Mo₂ScSi₂ in P4/mbm, No. 127, using the ScNb₂Si₂ cell parameters | r²SCAN | calculated bandgap: 0.00 eV
Cd₂Mg₄TeSe₅ in P1, No. 1, +2% [001] uniaxial strain | PBEsol | mean atomic volume: 28.0 Å³ per atom
IrNb in P4/mmm, No. 123, -1% [100] uniaxial strain | PBEsol+DMFT | largest long-lived d-shell local moment in the paramagnetic state: 0.072 μ_B | maximum equal-time d-shell moment: 1.713 μ_B | quasiparticle mass enhancement: 1.072
Zn₄Au₂PtRh₅ in I4/mmm, No. 139 | PET-OMAD-S (machine-learned potential) | mean atomic volume: 13.9 Å³ per atom
InB₄N₂As₃ in R3m, No. 160 | HISS | calculated bandgap: 0.00 eV
Cu₄Zn₂Pt in I4/mmm, No. 139 | MACE-MPA-0 (machine-learned potential) | bulk modulus: 120 GPa
In2BP3 in I-4m2 | PET-OMAD-S (machine-learned potential) | G_VRH: 37.19 GPa | Young's modulus (Voigt–Reuss–Hill average): 97.42 GPa | C11: 138.7 GPa | C12: 42.99 GPa | C13: 64.37 GPa | C33: 151.7 GPa
AsSe₅F in P1, No. 1 | HSE06+D3(BJ) | bulk modulus: 16 GPa
YLiC in F4̄3m, No. 216 | GW (G0W0@r2SCAN) | calculated lowest direct bandgap: 1.304 eV
ScZrN in P-6m2 | rev-vdW-DF2 | mean atomic volume: 15.8 Å³ per atom
ZrTi2GeO8 in I-4, on the lattice of Hf2ZrGeO8 | HSE06 (remark: without LO-TO splitting) | maximum zone-center phonon frequency (no LO-TO splitting): 726 cm^-1
AgNaF₂ in P2₁/m, No. 11, -1% [100] uniaxial strain | r²SCAN | longest Ag–X distance (X = first-shell neighbor): 2.871 Å | average strain perpendicular to the loading direction: 0.361 %